Computed values

the P21/c monoclinic phase of ZrO2 with La dopants at 6.25% of cation sites and charge-neutralizing O vacancies at 1.56% of sites (ε_xx = ε_yy = -3% referred to the polar phase's (001) plane, this phase's own lowest-energy orientation, one SQS realization, Zr30La2O63) was studied in r²SCAN+rVV10, where its σ_in-plane, mean (+ tensile, − compressive) equals -12.8 GPa.
The reaction H2O(g) → O(surface) + H2(g) on initially clean Rh(111) after adsorption of 8.0 O atoms per nm² (cell area 0.75 nm²) was studied in RPBE//r²SCAN+rVV10 (remark: r2SCAN+rVV10 missed its lab check; r2SCAN+rVV10's magnetism here may be an artefact), where its mean differential reaction energy over the range from zero to this coverage equals 0.98 eV.
Within r2SCAN, the point defect Fe_C in MoC (molybdenum monocarbide) (P-6m2, no. 187) (chemical-potential range limited by precipitation of the pure elements or by vacancies forming spontaneously, without other compounds as competing phases) (remark: not checked against measurements) is found to have a Fe impurity formation energy in the Mo-rich limit, referenced to bulk Fe of 4.55 eV and a Fe impurity formation energy in the C-rich limit, referenced to bulk Fe of 4.98 eV.
Within r²SCAN on HSE06 geometries, F_i-F_O in baddeleyite (zirconium dioxide) (charge +1, spin 1/2, on the O site with 3 Zr at a mean 2.09 Å, about C1 symmetry, nucleus: Zr with 6 O at 2.05 to 2.29 Å and 2 F at 2.25 to 2.30 Å, 2.29 Å from the atom with the most spin) (remark: the isotropic part is numerically unsure by about 3 MHz; the isotropic part lacks core polarization; in a test radical the isotropic part was over 25% off the all-electron value) is found to have a ⁹¹Zr Fermi contact term A_iso of 5.71 MHz.
Within rev-vdW-DF2, an ordered monolayer of the phosphonic acid C11H25O3P (R-PO(OH)2 → RPO3H* + H*, R = undecyl, H* on a surface anion) on wurtzite ZnO, clean (10-10) surface (remark: not checked against measurements; a small difference, which magnifies errors; at one density or more, protons moved, so the layer isn't quite the equation's product) is found to have an energy change per molecule added on taking the packing density from 2.39 to 2.98 per nm² (negative if energy is released) of -3.9 eV.
Within r²SCAN molecular dynamics, a primary knock-on silicon atom in SiO2 (silica) (α-quartz form, 0 K, 180-atom system, knock-on in the [0.27 -1 0.73 -0.64] direction of an atom with 4 bonded O neighbours, aimed 49° away from one, initial line of flight missing the O site 3.3 Å ahead by 1.2 Å) is found to have a largest single-atom E_kin excluding the struck atom, following a recoil of 11.9 eV of 1.8 eV, a largest single-atom E_kin excluding the struck atom, following a recoil of 14.3 eV of 2.2 eV, a largest single-atom E_kin excluding the struck atom, following a recoil of 17.2 eV of 2.5 eV, a largest single-atom E_kin excluding the struck atom, following a recoil of 20.6 eV of 3.3 eV, a largest single-atom E_kin excluding the struck atom, following a recoil of 24.8 eV of 1.8 eV and a largest single-atom E_kin excluding the struck atom, following a recoil of 29.7 eV of 1.9 eV.
atomic B on the Si-terminated MnP-type RhSi(011) surface (a, b, c labelled so that b < a < c, 1.3 B atoms per square nanometre, lowest-energy site) was studied in rev-vdW-DF2, where its B height above the topmost atoms of the clean surface equals 0.29 Å, its r(B–nearest Si) equals 2.00 Å, its r(B–nearest Rh) equals 2.28 Å and its Bader charge on B equals -0.63 e.
An O atom (bonded to 2 Ga and 1 Zn; 3.68 Å from the defect) at interstitial H (charge -1; as a hydroxyl; nearest metals Zn at 2.5 Å, Ga at 2.5 Å, Ga at 2.5 Å, Ga at 2.6 Å and Ga at 2.8 Å) in amorphous Ga-Zn oxide (Ga:Zn = 5:1) was studied in r2SCAN (remark: not checked against measurements; a learned potential made the glass; metals trap two of the electrons; includes a lasting rearrangement of the glass; without the cell's charged background, about 0.2 eV higher per unit of positive charge; with the core hole its sign may differ), where its O 1s binding energy shift without final-state effects, relative to the O average in the defect-free film equals -0.13 eV and its change in the atom's initial-state O 1s binding energy on introducing the defect equals -0.21 eV.
Zn migration by the interstitial mechanism in zinc-blende GaP (F-43m) (path: the lowest for long-range travel, charge 0) was studied in PBEsol (remark: a rival form or path lies close; not checked against measurements), where its lowest principal value of the elastic dipole difference, saddle point minus orientation-averaged ground state (positive = expansive) equals -3.5 eV, its intermediate principal value of the saddle-point elastic dipole tensor relative to the orientation-averaged ground state (positive = expansive) equals -0.8 eV and its largest principal value of the saddle-point elastic dipole tensor relative to the orientationally averaged ground-state dipole tensor (positive for lattice expansion) equals 2.6 eV.
Zn_Sn-Al_Sn in rutile tin dioxide (P42/mnm, no. 136) (charge-state-specific ground-state geometry) was studied in DD-r²SCAN (remark: the pair may not be bound; not checked against measurements), where its triple acceptor level (2−/3−) above E_v equals 2.87 eV, its rate of change with pressure of E_T − E_V for the (-2/-3) level equals 5 meV/GPa and its rate of change with pressure of E_C − E_T for the (-2/-3) level equals 48 meV/GPa.
Within LC-ωPBE-D3(BJ)/SMD//B3LYP-D4, the aqueous cleavage of the Sn-O bond of Sn(OH)3-OZn(OH)(H2O)2 (a cluster model of an oxide of In, Ga, Zn or Sn, such as IGZO or ITO) by acid hydrolysis with H3O⁺ (3 further explicit waters, etchant at 1 mol/L, hydrolysis) (remark: this method missed its lab check; the metal has fewer neighbors than in many solids, so may react far more easily than its film; the metal may hold too few waters; ωB97M-V's barriers on metals are below measured ones; forms with a further bridge, which can be much lower, were left out) is found to have a maximum Gibbs energy rise from the reactants or any minimum to a later transition state at 25 °C of 49.4 kJ/mol and a log10 of the Eyring rate constant per bond (s⁻¹) at 25 °C and 1 M etchant of 4.1.
Within r2SCAN, the point defect H_i in tungstenite (tungsten disulfide) (P63/mmc, no. 194) (total magnetic moment 0 μB for q = +1 and 1 μB for q = 0, metastable configuration at q = +1) (remark: one vibration describes it poorly; from an extrapolated curve; such values missed their lab check) is found to have a Huang-Rhys parameter for charge state 0, from the relaxed geometry of charge state +1 of 8.8.
Within HSE06, the point defect Ni_i in Al7BN8 (Cm, no. 8) (ordered phase of the alloy) (remark: a lower state may be missing; this method missed its lab check on levels) is found to have a 300 K emission peak width (FWHM) for capture of a CBM electron by the +1 charge state of 0.68 eV.
A Zn atom (bonded to 4 O at 1.94 to 2.05 Å) in amorphous In-Ga-Zn-O (In:Ga:Zn = 2:1:3) (no defects, quench #5) was studied in r2SCAN (remark: such values missed their lab check; a learned potential made the glass), where its C_Q(⁶⁷Zn) equals -13.8 MHz and its electric field gradient asymmetry parameter equals 0.21.
The point defect Li_W in W2C (ditungsten carbide) (P-31m, no. 162) (chemical-potential range limited by precipitation of the pure elements or by vacancies forming spontaneously, without other compounds as competing phases) was studied in r2SCAN (remark: not checked against measurements), where its Li impurity formation energy in the W-rich limit, referenced to bulk Li equals -0.26 eV and its Li impurity formation energy in the C-rich limit, referenced to bulk Li equals -0.30 eV.
Within HSE06-D3(BJ)//r²SCAN+rVV10, the etch step HCl(g) → Cl (on 1 Hf) + H (on 1 O), with the surface's Hf-F and Hf-F formed, and O-Hf and Hf-F parted (HCl splitting its H-Cl bond, starting over Hf and O) on F-terminated m-HfO2(-111) (18.3 F nm⁻²) (cell area 1.31 nm²) (remark: not checked against measurements; a higher saddle may lie on the way; the saddle covers only a later part of the step; the saddle covers only part of the step; the surface is metastable, as it has a lower form) is found to have a reverse reaction barrier of 0.09 eV.